r2SCAN+U gives Ag2GaCrF8 (Cmmm) an effective valence band density of states (300 K) of 3.8e+20 cm^-3, a spacing between the uppermost valence band and the next one of like spin of 0.13 eV and a ΔE to VB top of opposite spin of 0.19 eV.

r2SCAN gives KEuPdO3 (C2/m) an effective valence band density of states (300 K) of 3.2e+20 cm^-3, a spacing between the uppermost valence band and the next one of like spin of 0.02 eV and a ΔE to VB top of opposite spin of 0.04 eV.

r2SCAN+U gives Tl2CaCoF6 (R-3m) an effective valence band density of states (300 K) of 3.3e+21 cm^-3, a spacing between the uppermost valence band and the next one of like spin of 0.00 eV and a ΔE to VB top of opposite spin of 0.91 eV.

r2SCAN gives Tl4CaPu3O12 (Im-3m) an effective valence band density of states (300 K) of 4.1e+19 cm^-3, a spacing between the uppermost valence band and the next one of like spin of 0.22 eV and a ΔE to VB top of opposite spin of 0.78 eV.

r2SCAN+U gives CuMoF6 (P-1) an effective valence band density of states (300 K) of 4.9e+20 cm^-3, a spacing between the uppermost valence band and the next one of like spin of 0.17 eV and a ΔE to VB top of opposite spin of 1.04 eV.

r2SCAN+U+rVV10 gives CrHCl4 (C2/c) an effective valence band density of states (300 K) of 1.1e+21 cm^-3 and a spacing between the uppermost valence band and the next one of like spin of 0.00 eV.

r2SCAN+rVV10 predicts that Tl3GdI6 (C2) has an effective valence band density of states (300 K) of 8.2e+18 cm^-3, a spacing between the uppermost valence band and the next one of like spin of 0.33 eV and a ΔE to VB top of opposite spin of 0.05 eV.

r2SCAN gives pyrochlore Am2Hf2O7 an effective valence band density of states (300 K) of 5.9e+20 cm^-3, a spacing between the uppermost valence band and the next one of like spin of 0.00 eV and a ΔE to VB top of opposite spin of 2.18 eV.